Crystal & Symmetry & System & measured & Theory & Result \\
\hline
YPd4Cu6Au2 & Cm & (30-1) surface & - & r2SCAN & E$_{surf}$ 1.50 J/m^2 \\
Zn$_5$CuNi$_{14}$N$_4$ & P4/m & - & - & r2SCAN & formation energy per atom -0.16 eV per atom \\
ZnTlCsB$_2$O$_5$ & P2$_1$/c & - & - & r2SCAN & shear modulus 8 GPa; Young modulus 22 GPa \\
V$_2$Ni$_2$O$_7$ & P$\bar{3}$ & - & - & r2SCAN+rVV10 & calculated band gap 1.16 eV \\
CdMgCu$_2$Ag$_2$Si$_2$Te$_8$ & P1 & - & - & r2SCAN+rVV10 & net magnetization 0.00 Bohr magnetons per atom \\
ordered Mg$_{0.5}$Hg$_{0.5}$Te & R3m & - & - & the study of doping limits (r2SCAN+rVV10, against HSE06's band edges) & depth of the n-type pinning level below the bottom of the conduction band -0.29 eV; p-type pinning energy relative to the VBM 0.04 eV \\
hcp Mg & P63/mmc & - & - & r2SCAN & formation energy per atom 0.00 eV per atom \\
Al$_2$CaSiO$_6$ & P2$_1$/c & - & - & r2SCAN & shear modulus 84 GPa; Young modulus 211 GPa \\
Mn$_8$Sb$_{15}$AsO$_{33}$ & Pm & - & - & r2SCAN+U & max. atomic moment 4.19 Bohr magnetons; saturation magnetization 0.00 T; FM stabilisation energy against the most favourable competing order -27 meV per magnetic atom \\
BePo & P6$_3$mc & (11$\bar{2}$0) slab & - & r2SCAN & E$_{surf}$ 0.30 J/m^2 \\
In$_2$Cu$_9$Sr & P4/mbm & - & - & r2SCAN & net magnetization 0.00 Bohr magnetons per atom \\
Ag & P2/m & treated as non-magnetic & Ag (Fm-3m): density 10.5 g/cm³ (bulk); Ag (fcc, Fm-3m): cohesive energy 284.6 kJ/mol & r2SCAN+rVV10 & volumetric mass density 9.76 g cm⁻³; cohesive energy 3.09 eV per atom; electronic density of states at the Fermi level N(E$_F$) 0.26 per eV per atom \\
Hf$_6$Cs$_2$P$_3$Te$_6$ & P$\bar{3}$1m & (0001) slab & - & r2SCAN+rVV10 & E$_{surf}$ 0.31 J/m^2 \\
ordered Mg$_{0.5}$Zn$_{0.5}$O & Pmmn & - & - & r2SCAN+rVV10 & K$_0$ 183 GPa \\
Ti$_2$NiO$_5$ & Cmcm & - & - & r2SCAN+U & cell volume per atom 11.3 A^3/atom \\
Sr2VO4 & I4/mmm & - & - & r2SCAN+U & max. atomic moment 0.77 Bohr magnetons; saturation magnetization 0.00 T; FM stabilisation energy against the most favourable competing order -9 meV per magnetic atom \\
Zn$_2$As$_2$O$_7$ & C2/c & - & - & r2SCAN & shear modulus 41 GPa; Young modulus 106 GPa \\
MgBaCsF$_5$ & P4/nmm & - & - & r2SCAN+rVV10 & K$_0$ 56 GPa \\
beta-AlCo & - & - & density 6.14 g/cm³ (B2, from lattice parameters) & r2SCAN & volumetric mass density 6.27 g cm⁻³; cohesive energy 4.70 eV per atom; electronic density of states at the Fermi level N(E$_F$) 0.182 per eV per atom \\
Be$_3$Nb & R$\bar{3}$m & - & - & r2SCAN+rVV10 & net magnetization 0.00 Bohr magnetons per atom \\
TaNi5PoSe & Cmcm & - & - & r2SCAN+rVV10 & volumetric mass density 9.83 g cm⁻³; cohesive energy 5.01 eV per atom; electronic density of states at the Fermi level N(E$_F$) 0.453 per eV per atom \\
ErAu3 & Pmmn & - & - & r2SCAN & shear modulus 33 GPa; Young modulus 91 GPa \\
Cs$_2$ZnHf$_5$N$_8$ & P2/m, No. 10 & - & - & r2SCAN & net magnetization 0.00 Bohr magnetons per atom \\
Ta$_4$Zn$_4$LiNaF$_{30}$ & P2/c & - & - & HSE06 & calculated band gap 6.73 eV \\